Computed values

When beryllium telluride in P3̄m1, trigonal is calculated with HSE06, the calculated band gap is 2.58 eV. Experiment gives BeTe (F-43m) a band gap of 2.8 eV.
We ran HSE06 on Ag₄TeSe₂ in P1, triclinic and found that its calculated band gap is 0.86 eV.
When Co₂PdSi₂ in P4/mbm, tetragonal is calculated with HSE06, the calculated band gap is 0.00 eV.
We ran HSE06 on monoclinic tungsten dioxide in P2₁/c, monoclinic and found that its calculated band gap is 0.19 eV.
We ran HSE06 on Tl2GaF5 in Cmcm and found that its calculated band gap is 5.19 eV.
We ran HSE06 on Rb₂Ce₂PuS₆ in C2/m, monoclinic and found that its calculated band gap is 0.88 eV.
When LiZrPdAl in F-43m is calculated with HSE06, the calculated band gap is 1.08 eV.
When Ag₂GaCrF₈ in Cmmm, orthorhombic is calculated with HSE06, the calculated band gap is 4.06 eV.